DFT results

Calculations on valence-band holes in Y(CN₂)F (space group P2₁/m, monoclinic) with HSE06 + spin-orbit coupling yield an absolute Seebeck coefficient S(T = 300 K) at doping level N = 1e+18 cm⁻³ of 563 μV K⁻¹, an absolute Seebeck coefficient S(T = 300 K) at doping level N = 1e+19 cm⁻³ of 365 μV K⁻¹, an absolute Seebeck coefficient S(T = 300 K) at doping level N = 1e+20 cm⁻³ of 170 μV K⁻¹ and an absolute Seebeck coefficient S(T = 300 K) at doping level N = 1e+21 cm⁻³ of 69 μV K⁻¹.
Calculations on Cu₂MnGaS₄ (space group I4̄2m, tetragonal) (evaluated at temperature T = 300 K) with DFT (r2SCAN) (remark: metallic, and in good metals electrons carry most of the heat; the lattice part leaves out scattering by electrons, so may be too high) yield a κ_ph of 12 W/(m K), a lattice contribution to thermal conductivity in the isotopically pure limit of 12 W/(m K), a lattice thermal conductivity κ_L for 100 nm grains of 5.1 W/(m K), a phonon thermal diffusivity of 6.1 mm²/s, an isochoric heat capacity Cv of 1.99 MJ/(m³ K) and a heat-capacity-weighted anharmonic phonon linewidth as a percentage of frequency of 2.2.
Calculations on C₁₂H₆N₄O₂Zn (space group Pc, monoclinic) with r2SCAN+rVV10 and r2SCAN yield a stiffness matrix element C11 of 29.4 GPa, a stiffness matrix element C12 of 24.8 GPa, a stiffness matrix element C13 of 17.5 GPa, a stiffness matrix element C22 of 68.7 GPa, a stiffness matrix element C23 of 26.8 GPa and a stiffness matrix element C33 of 32.5 GPa.
Calculations on AgCuNiF₆ (space group P3̄1c, trigonal) with r2SCAN+U (remark: without LO-TO splitting) yield a highest optical phonon frequency at Γ of 461 cm^-1.
Calculations on LiNbO3-type PbZnO₃ with r2SCAN + spin-orbit coupling (remark: The undoped crystal's own electrons and holes change the coefficient by 10 μV/K or more up to 10¹⁹ per cm³ at 300 K, up to 10²⁰ at 600 K and up to 10²¹ at 900 K, and the second set's often at heavier doping and lower temperature too. Those values, of which some even have their sign reversed, hang on the gap, and on giving electrons and holes the same relaxation time. r2SCAN usually makes a gap too narrow. HSE06 gives these bands a gap of 1.19 eV) yield a σ/τ (undoped, 300 K) of 0.046 ×10¹⁸ per Ω m s, a σ/τ (undoped, 600 K) of 1.1 ×10¹⁸ per Ω m s and a σ/τ (undoped, 900 K) of 3.4 ×10¹⁸ per Ω m s.
Calculations on valence-band holes in LaAgZnAs₂ (space group P3m1, trigonal) with HSE06 + spin-orbit coupling yield an absolute Seebeck coefficient S(T = 600 K) at doping level N = 1e+18 cm⁻³ of 455 μV K⁻¹, an absolute Seebeck coefficient S(T = 600 K) at doping level N = 1e+19 cm⁻³ of 273 μV K⁻¹, an absolute Seebeck coefficient S(T = 600 K) at doping level N = 1e+20 cm⁻³ of 140 μV K⁻¹ and an absolute Seebeck coefficient S(T = 600 K) at doping level N = 1e+21 cm⁻³ of 70 μV K⁻¹.
With DFT (r2SCAN), we obtain for α-barium pentafluoroaluminate a ΔH_f of -4.07 eV per atom.
With hybrid DFT (HSE06), we obtain for the Ni(2p3/2) photoemission peak of La₂Ni₂In (space group P4/mbm, tetragonal) a binding energy below the Fermi energy of 849.94 eV.